DFT results

formula	symmetry	case	theory	remark	result
low quartz (SiO2)	-	Sn(Si)–H(i) complex, net spin moment: 1 μB for charge 0, 0 μB for charge -1	DD-r2SCAN	it has rearranged away from the named sites; the carrier changes its orbital on the way; such barriers missed their lab check, and real ones can be far lower	Marcus-theory energy barrier to electron capture, initial charge 0 0.96 eV
monoclinic HfO2	P2_1/c	Sr(Hf)–Li(i) complex, net spin moment: 0 μB for charge +1, 1 μB for charge 0	HISS	one charge is never the lowest (negative U); the carrier changes its orbital on the way; one vibration describes it poorly; the host also self-traps holes; from an extrapolated curve; such barriers missed their lab check, and real ones can be far lower	hole capture barrier from Marcus theory (initial charge state 0) 0.28 eV
wurtzite GaN	-	Ca(Ga)–Cd(Ga) complex, net spin moment: 1 μB for charge +1, 0 μB for charge 0	HSE06	the spin is unsure; may be a broken-symmetry spin state; from an extrapolated curve; such barriers missed their lab check, and real ones can be far lower	hole capture barrier from Marcus theory (initial charge state 0) 0.06 eV
beta-Ga2O3	C2/m	Fe(Ga)–H(i) complex, Ga site with 6 O ligands, mean bond length 2.00 Å, net spin moment 4 μB when the charge is +2 and 5 μB when it is +1	HSE06	the pair isn't bound at some charges; from an extrapolated curve; such barriers missed their lab check, and real ones can be far lower	Marcus-theory energy barrier to electron capture, initial charge +2 1.77 eV
zinc-blende ZnSe	F-43m	interstitial Se, net spin 1 μB at charge +1 and 0 μB at charge 0	r2SCAN	from an extrapolated curve; such barriers missed their lab check, and real ones can be far lower	Marcus-theory energy barrier to electron capture, initial charge +1 1.79 eV; classical h⁺ capture barrier (CCD curve crossing, q_initial = 0) 0.01 eV; hole capture barrier from Marcus theory (initial charge state 0) 0.02 eV
zinc-blende GaAs	-	S(As)–V(Ga) complex, net spin moment: 1 μB for charge -1, 0 μB for charge -2	HISS	the carrier changes its orbital on the way; such barriers missed their lab check, and real ones can be far lower	Marcus-theory energy barrier to electron capture, initial charge -1 0.41 eV; hole capture barrier from Marcus theory (initial charge state -2) 0.12 eV
cubic Y2O3	-	Mn on Y's site, on the Y site with 6 O neighbours at a mean 2.28 Å, net spin 3 μB at charge +1 and 4 μB at charge 0	r2SCAN	the host also self-traps holes; such barriers missed their lab check, and real ones can be far lower	hole capture barrier from Marcus theory (initial charge state 0) 0.02 eV
C	Fd-3m	Ge(C)–Mg(C) complex, net spin moment: 1 μB for charge +1, 0 μB for charge 0	HISS	it has rearranged away from the named sites; other motions may carry the capture; such barriers missed their lab check, and real ones can be far lower	hole capture barrier from Marcus theory (initial charge state 0) 0.16 eV